First-principles data

ScBiO4 [P2/c] by hybrid DFT (HSE06) -> calculated min. direct gap 2.821 eV
MgCu₂Se₂(112̄0) slab [R3̄m, No. 166], 7.8 Å film by HSEsol -> calculated min. direct gap 1.776 eV
ordered Hg₀.₂Zn₀.₈S₀.₂Te₀.₈(100) slab [Imm2, No. 44], 4.3 Å film by hybrid DFT (HSE06) -> calculated min. direct gap 2.958 eV
Hf2PtNiSi2 [R3m] by hybrid DFT (HSE06) -> calculated min. direct gap 1.820 eV, reciprocal of the direction-averaged inverse hole effective mass 0.560 m_e
B₂CS(110) slab [I4̄2d, No. 122], 8.8 Å film by GW (G0W0@PBEsol) -> calculated min. direct gap 2.463 eV
ScCuSe2, (110) film, about 11 Å thick (on the ordered crystal's own axes), with S for the outermost Se by hybrid DFT (HSE06) -> calculated min. direct gap 2.161 eV
RbH₂OF(010) slab [Pnma, No. 62], 8.3 Å film by HISS -> calculated min. direct gap 7.852 eV
YCuO₃(010) slab [Pbcm, No. 57], 6.1 Å film by hybrid DFT (HSE06) -> calculated min. direct gap 2.584 eV